Computed values

With PBEsol, we obtain for O on the F site (OF) (site 2 of 4) in BaBr2F8 in I-4 (1 in 32) an a-axis lattice constant of 9.666 angstrom, a c-axis length of 8.172 angstrom, a mean nearest-neighbor distance dNN of the dopant site of 1.679 angstrom and a change in average atomic volume of 0.341 %.
With LDA, we obtain for AuCu2Mg in F222 a theoretical bandgap of 0.00 eV.
Calculations on Ga2Al4P3As3 in Pm with LDA yield a theoretical largest spacing between adjacent energy levels near the Fermi level of 1.166 eV and a theoretical gap between the highest occupied and lowest unoccupied levels of 1.166 eV.
Calculations on CaRuCuSi2(100) surface in I-4m2 (11.9 Å film) with HSE03 yield an average DOS within approximately ±0.2 eV of the Fermi level of 0.402 states/eV per atom.